Calculated properties

Crystal; Space group; Functional; K0 [GPa]
BaMg2AuZn; I4mm; PET-OMat-S (machine-learned potential); 38
Ag₂PrLaO₅; Cm; SevenNet-0 (machine-learned potential); 79